| formula | symmetry | case | theory | remark | result | lab value |
|---|---|---|---|---|---|---|
| EuBi₃ | P4/mmm | - | DFT (PBEsol) | doubtful: the k-mesh, or the interpolation on it, may be too coarse | a 4.895 angstrom; c-axis lattice parameter 4.975 angstrom; mean nearest-neighbor separation 3.462 angstrom; shortest Bi–neighbor distance in the first coordination shell 3.462 angstrom; longest center-to-vertex distance in the Bi coordination polyhedron 3.490 angstrom | - |
| NbTi2Si2Ge | P2/m | +3% biaxial strain in the (001) plane | PET-MAD-S 1.6 (machine-learned potential) | - | volume 16.0 Å³ per atom | - |
| graphite (C) | P6₃/mmc | - | rev-vdW-DF2 | - | bulk modulus B_0 160 GPa | bulk modulus = 35.8 GPa (graphite, AB stacked, derived from measured elastic constants) |
| V₃O₂F₄ | Pmn2₁ | - | PET-OMat-S (machine-learned potential) | without LO-TO splitting | highest-frequency Γ mode without LO–TO splitting 684 cm^-1 | - |